When the B_Si–Si_Hf complex in hafnon (hafnium(IV) silicate) (charge -2, spin 1/2, about Cs symmetry, nucleus: Si with 3 O at 1.75 to 1.80 Å, part of the defect and with the most spin) is calculated with HSE06 hybrid DFT (remark: the isotropic part lacks core polarization), the principal ²⁹Si hyperfine value (smallest in size) is -2472 MHz, the principal ²⁹Si hyperfine value (middle in size) is -2475 MHz and the principal ²⁹Si hyperfine value (largest in size) is -2623 MHz.